Simulation summary

reaction Ru(cymene)(tmm)* → Ru(CH2C(CH)CH2)(cymene)* + H* on Ru(0001) precovered with 7.5 NH per nm², 1.59 nm² cell, cymene: p-cymene, tmm: trimethylenemethane; harmonic transition-state theory on RPBE//rev-vdW-DF2 (remark: the layer has a lower arrangement that the search missed; any barrier to entering the layer is left out; may be too fast, as any rise to the separated fragments isn't counted); log₁₀ of the reaction probability per gas-surface collision at 300 °C, without blocking by the layer -22.7